Computed values

| crystal | symmetry | method | result | experiment |
|---|---|---|---|---|
| Li2Cr3Ni9P7 | P-6, #174 | DFT-PBEsol | mass per unit volume 6.31 g/cm3; density of states at the Fermi level 0.64 per eV per atom | - |
| LiClO4 | F-43m, #216 | DFT-r2SCAN | mass per unit volume 1.51 g/cm3; cohesive energy Ec 2.98 eV per atom | LiClO4 (Pnma): density 2.429 g/cm³ |
| baddeleyite-type NbON | - | DFT-r2SCAN | mass per unit volume 6.35 g/cm3; decomposition energy ΔEd (compound minus competing phases) -68 meV per atom; cohesive energy Ec 6.68 eV per atom | - |
| TmSI | Pmmn, #59 | DFT-PBE | mass per unit volume 4.83 g/cm3; decomposition energy ΔEd (compound minus competing phases) -30 meV per atom | - |
| CsFe2O3(OH) | P2_1, #4 | DFT-PBE | mass per unit volume 3.54 g/cm3; cohesive energy Ec 4.32 eV per atom | - |
| Ba3Hg3Bi4 | I-43d, #220 | DFT-PBE | mass per unit volume 8.78 g/cm3; decomposition energy ΔEd (compound minus competing phases) -7 meV per atom; cohesive energy Ec 2.24 eV per atom; density of states at the Fermi level 0.116 per eV per atom | - |
| Si4C12ClF15 | P1, #1 | r2SCAN+rVV10 | mass per unit volume 2.22 g/cm3; cohesive energy Ec 5.99 eV per atom | - |
| Ag3CuF6 | Fm-3m, #225 | DFT-r2SCAN | mass per unit volume 5.99 g/cm3; decomposition energy ΔEd (compound minus competing phases) 79 meV per atom; cohesive energy Ec 3.14 eV per atom | - |
| Os2HfSn | Fm-3m | DFT-r2SCAN | mass per unit volume 16.84 g/cm3; decomposition energy ΔEd (compound minus competing phases) 64 meV per atom; cohesive energy Ec 6.79 eV per atom | - |
| Co3PtN | P3m1, #156 | DFT-r2SCAN | mass per unit volume 11.80 g/cm3; decomposition energy ΔEd (compound minus competing phases) 237 meV per atom; cohesive energy Ec 4.79 eV per atom; density of states at the Fermi level 0.86 per eV per atom | - |
| Y5Pd2In4 | Pbam, #55 | DFT-r2SCAN | mass per unit volume 6.91 g/cm3; decomposition energy ΔEd (compound minus competing phases) -1 meV per atom; cohesive energy Ec 4.29 eV per atom; density of states at the Fermi level 0.58 per eV per atom | - |
| AgO | P4_2/mmc, #131 | DFT-r2SCAN | mass per unit volume 7.08 g/cm3; decomposition energy ΔEd (compound minus competing phases) -34 meV per atom; cohesive energy Ec 3.01 eV per atom; density of states at the Fermi level 0.42 per eV per atom | AgO (P21/c): density 7.44 g/cm³ (293 K) |
| LiDy4CoO8 | C2/m | r2SCAN+U | mass per unit volume 8.88 g/cm3 | - |
| Pb3O2(SO4) | P2_1/m, #11 | r2SCAN+rVV10 | mass per unit volume 7.77 g/cm3; decomposition energy ΔEd (compound minus competing phases) 4 meV per atom; cohesive energy Ec 4.45 eV per atom | density 7.6 g/cm³ (β, monoclinic) |
| LiNi2BeSi2 | P-3m1, #164 | DFT-r2SCAN | mass per unit volume 5.02 g/cm3; decomposition energy ΔEd (compound minus competing phases) 107 meV per atom; cohesive energy Ec 4.34 eV per atom; density of states at the Fermi level 0.20 per eV per atom | - |
| LiSmO2 | P4/mmm, #123 | DFT-r2SCAN | mass per unit volume 6.70 g/cm3; decomposition energy ΔEd (compound minus competing phases) 171 meV per atom | LiSmO2 (δ, P21/c): density 6.64 g/cm³ (powder, from unit cell) |
| BeB2 | F-43m | r2SCAN+rVV10 | mass per unit volume 2.55 g/cm3; decomposition energy ΔEd (compound minus competing phases) 91 meV per atom; cohesive energy Ec 5.51 eV per atom | BeB2 (hexagonal, P6/mmm): density 2.42 g/cm³ (theoretical density) |
| Ca3Au | Pnma, #62 | DFT-r2SCAN | mass per unit volume 4.00 g/cm3; decomposition energy ΔEd (compound minus competing phases) 1 meV per atom; cohesive energy Ec 2.92 eV per atom; density of states at the Fermi level 0.87 per eV per atom | - |
| Cs2CeCl6 | P-3m1 | DFT-r2SCAN | mass per unit volume 3.43 g/cm3; decomposition energy ΔEd (compound minus competing phases) -93 meV per atom; cohesive energy Ec 3.83 eV per atom | - |
| Ba2Mn3CoAs4 | C2/m, #12 | DFT-r2SCAN | mass per unit volume 5.83 g/cm3; cohesive energy Ec 3.86 eV per atom; density of states at the Fermi level 0.059 per eV per atom | - |
| CuInSe2 | P4_12_12, #92 | DFT-r2SCAN | mass per unit volume 5.40 g/cm3; decomposition energy ΔEd (compound minus competing phases) 55 meV per atom; cohesive energy Ec 3.34 eV per atom | CuInSe2 (I-42d): density 5.75 g/cm³, cohesive energy 3.239 eV per atom (heat of atomization) |
| HeAlF3 | Pm-3m, #221 | r2SCAN+rVV10 | mass per unit volume 3.11 g/cm3; decomposition energy ΔEd (compound minus competing phases) 31 meV per atom; cohesive energy Ec 4.38 eV per atom | - |
| YVO4 | I41/amd | DFT-r2SCAN | mass per unit volume 4.24 g/cm3; decomposition energy ΔEd (compound minus competing phases) -205 meV per atom; cohesive energy Ec 6.65 eV per atom | density 4.23 g/cm³ (zircon, single crystal) |
| VBr2 | Fd-3m, #227 | r2SCAN+U | mass per unit volume 4.40 g/cm3; decomposition energy ΔEd (compound minus competing phases) -218 meV per atom | VBr2 (hexagonal, P-3m1): density 4.58 g/cm³ |
| AcAl2Si2 | P4/nmm, #129 | DFT-r2SCAN | mass per unit volume 5.28 g/cm3; decomposition energy ΔEd (compound minus competing phases) 115 meV per atom; cohesive energy Ec 4.30 eV per atom; density of states at the Fermi level 0.42 per eV per atom | - |
| Li3SbSe3 | P6_3, #173 | DFT-PBE | mass per unit volume 3.20 g/cm3; decomposition energy ΔEd (compound minus competing phases) 45 meV per atom; cohesive energy Ec 3.06 eV per atom | - |
| TaOCl2 | C2/m, #12 | DFT-r2SCAN | mass per unit volume 5.27 g/cm3; decomposition energy ΔEd (compound minus competing phases) 3 meV per atom; cohesive energy Ec 5.46 eV per atom | - |
| Pt4B3 | R3m, #160 | DFT-r2SCAN | mass per unit volume 15.62 g/cm3; cohesive energy Ec 6.04 eV per atom; density of states at the Fermi level 0.20 per eV per atom | - |
| La2NiPtO6 | R-3, #148 | r2SCAN+U | mass per unit volume 8.42 g/cm3; decomposition energy ΔEd (compound minus competing phases) -44 meV per atom | - |
| Bi2MnFeO6 | Pc, #7 | r2SCAN+U | mass per unit volume 8.29 g/cm3 | - |
| Ta5ReRu4 | R-3m, #166 | DFT-PBE | mass per unit volume 15.40 g/cm3; decomposition energy ΔEd (compound minus competing phases) 12 meV per atom; cohesive energy Ec 7.87 eV per atom; density of states at the Fermi level 0.86 per eV per atom | - |
| double perovskite Sr2AlTaO6 | Fm-3m | DFT-r2SCAN | mass per unit volume 6.74 g/cm3; decomposition energy ΔEd (compound minus competing phases) -55 meV per atom; cohesive energy Ec 6.59 eV per atom | - |